DFT results

amorphous HfO$_2$ with 6.7 × 10¹⁴ F atoms/cm², reaction [C4H9S]* + MoO2Cl2 → Cl* + [C4H9S]MoO2Cl at a full inhibitor layer of butanethiol (bound by BuSH + F* → C4H9S* + HF; 4.2 per nm²), less one molecule per cell,, slab cell with a surface area of 1.19 nm² by r2SCAN+rVV10 (remark: not checked against measurements; one patch of a glass that a learned potential made; other bonds change too; the slab has a lower form) -> reaction energy (from the separated reactants to the adsorbed products) -0.85 eV, reaction energy (from the separated reactants to the separated products) 0.32 eV
bare TiN(100) slab, tricarbonyl(1,3-cyclohexadiene)ruthenium adsorbed on a full inhibitor layer of aniline (bound by aniline → C6H6N* + ½ H2; 4.5 per nm²), slab cell with a surface area of 1.78 nm² by r2SCAN+rVV10 -> shortest distance from the molecule's C to an inhibitor's H 2.62 Å, height of the precursor's Ru above the undisturbed layer's top heavy atom 3.6 Å, net Bader charge of the adsorbed molecule -0.02 e
bare Ru(0001) slab, reaction [C12H28NSi]* + HfCl4 → Cl* + [C12H28NSi]HfCl3* at a full inhibitor layer of (dimethylamino)dimethyl(octyl)silane (bound by SiMe2(nOct)(NMe2) → SiC12H28N* + ½ H2; 1.9 per nm²), less one molecule per cell,, surface cell area 1.57 nm², p = 10 Pa by transition-state theory on optB88-vdW//r2SCAN+rVV10 (remark: not checked against measurements; from a constrained structure, not a true saddle; the product can fall back, so it assumes a further step that takes 1 s; the reference layer relaxed to a lower form; with estimated vibrations) -> log10 of the net rate per site in s⁻¹, ignoring competing reactions (150 °C) -9.7, log10 of the net rate per site in s⁻¹, ignoring competing reactions (250 °C) -10.3, log10 of the net rate per site in s⁻¹, ignoring competing reactions (350 °C) -10.8
bare Cu(111) slab, reaction Mo(PhEt)2 → C16H19Mo* + H* (by C-H scission; Mo(PhEt)2 = bis(ethylbenzene)molybdenum), surface cell area 1.48 nm², p = 10 Pa by transition-state theory on rev-vdW-DF2//r2SCAN+rVV10 (remark: this method missed its lab check on sticking probabilities; the path was followed in a higher electronic state; the saddle may be that of another motion; with estimated vibrations) -> log10 of the reverse rate constant in s⁻¹ (250 °C) 0.6